ScGe2SbSe5 in P3m1, 2D sheet, 1 layer thick
functional: GGA-PBE
remark: doubtful: it includes the strain energy of another functional's geometry
enthalpy of formation: -0.62 eV per atom

Zr2PtNi intermetallic in Amm2
functional: PET-OMat-S (machine-learned potential)
enthalpy of formation: -0.78 eV per atom